r²SCAN run on Sr2CaIr (Pnma, No. 62) finished: permittivity at 633 nm (ε1) = -0.39, permittivity at 633 nm (ε2) = 14
r²SCAN+rVV10 run on C8H8HoNO9 (P-1, No. 2) finished: bulk modulus = 35 GPa
r²SCAN run on MnInHfS3 (Cmcm, No. 63) finished: quadrupole coupling size (In) = 148 MHz, highest NQR line (In) = 23.8 MHz, field gradient Vzz (Hf) = 8.77 ×10²¹ V/m², field gradient's asymmetry (Hf) = 0.17, quadrupole coupling size (Hf) = 714 MHz, highest NQR line (Hf) = 153 MHz
r²SCAN run on Pb2(C2O4)Cl2 (C2/m, No. 12) finished: calculated least direct gap = 3.48 eV, calculated band gap with spin-orbit coupling = 3.18 eV
r²SCAN+rVV10 run on Ba8Sb4H2O (I4/mmm) finished: electron mass (in the ab plane) = 0.19 m_e, electron mass (along c) = 1.8 m_e
r²SCAN run on Li5BiS4 (Immm) finished: energy of formation = -1.19 eV/atom
r²SCAN run on Y3ScPd12 (P4/mmm) finished: calculated band gap = 0.00 eV
r²SCAN run on La2Mo3O12 (P-421m) finished: mean electron mass = 2.70 m_e
r²SCAN run on Hf2NbCo2 (Immm) finished: bulk modulus = 171 GPa
r²SCAN+rVV10 run on Cs3NbPo4 (I-43m, No. 217) finished: mean Bader charge (Cs) = 0.75 e, mean Bader charge (Nb) = 1.25 e, mean Bader charge (Po) = -0.87 e
r²SCAN run on Sc4Ir2Au (R-3m, No. 166) finished: bulk modulus = 127 GPa
r²SCAN run on Ti2Mn3Ga (P63/mmc) finished: mean Bader basin volume (Ti) = 12.0 Å³, mean Bader basin volume (Mn) = 15.4 Å³, mean Bader basin volume (Ga) = 17.2 Å³